PBEsol on r2SCAN geometries run on C (Fd-3m), slip by 1/6[11-2] on (111), in the glide set, under 3% tensile strain along the plane's normal, counting the work against that constant stress (remark: not checked against measurements) finished: unstable stacking fault energy (relaxed only along the normal) = 5309 mJ/m², fault energy after the whole slip (relaxed only along the normal) = 76.6 mJ/m²
LDA on r2SCAN geometries run on germanium (Fd-3m), 1/6[11-2](111) slip, glide set, p-type, free carriers 2×10²⁰ /cm³ (remark: not checked against measurements) finished: unstable stacking fault energy (relaxed only along the normal) = 1521 mJ/m², fault energy after the whole slip (relaxed only along the normal) = 70.4 mJ/m²
r2SCAN run on titanium aluminide (P4/mmm), 1/2[1-10](111) slip, 2% in-plane biaxial tension (strain) (remark: not checked against measurements; a lower, probably false magnetic state was set aside) finished: unstable stacking fault energy (relaxed only along the normal) = 1007 mJ/m², fraction of the slip at the energy's maximum (relaxed only along the normal) = 0.5
RPBE on r2SCAN geometries run on intermetallic RuTi (Pm-3m), slip on (110) with slip vector [001] (remark: not checked against measurements) finished: unstable stacking fault energy (relaxed only along the normal) = 1955 mJ/m²
PBEsol on r2SCAN geometries run on cobalt aluminide (Pm-3m), slip on (110) with slip vector [001] (remark: not checked against measurements) finished: unstable stacking fault energy (relaxed only along the normal) = 1990 mJ/m²
PBEsol on r2SCAN geometries run on aluminum nitride (P63mc), 1/3[1-100](0001) slip, glide set, p-type, free carriers 10×10²⁰ /cm³ (remark: not checked against measurements) finished: unstable stacking fault energy (relaxed only along the normal) = 2036 mJ/m², fault energy after the whole slip (relaxed only along the normal) = 194 mJ/m²
PBEsol on r2SCAN geometries run on iridium (Fm-3m), 1/6[11-2](111) slip (remark: not checked against measurements) finished: unstable stacking fault energy (relaxed only along the normal) = 730 mJ/m², fault energy after the whole slip (relaxed only along the normal) = 388 mJ/m²
r2SCAN run on rhodium (Fm-3m), 1/6[11-2](111) slip, 3% tensile strain normal to the plane, including the work done against the constant normal stress (remark: not checked against measurements) finished: unstable stacking fault energy (relaxed only along the normal) = 400 mJ/m², fraction of the slip at the energy's maximum (relaxed only along the normal) = 0.57, greatest restoring stress (relaxed only along the normal) = 7.31 GPa, fault energy after the whole slip (relaxed only along the normal) = 229 mJ/m²